First-principles data

With DFT-PBEsol, we obtain for BaAl4 (I4/mmm) (remark: without LO-TO splitting) a highest Γ-point phonon frequency of 343 1/cm.

With DFT (LDA), we obtain for YScGaN3 (Imm2, #44) an electron effective mass of 0.34 mₑ.